| Formula | Symmetry | Functional | Calculated energy band gap [eV] | lab value |
|---|---|---|---|---|
| tetragonal intermetallic LaPt2Cd2 | I4/mmm, No. 139 | DFT (PBEsol) | 0.00 | - |
| rock-salt BaO | Fm-3m | evGW0@PBEsol | 3.54 | band gap = 4.0 eV (rocksalt) |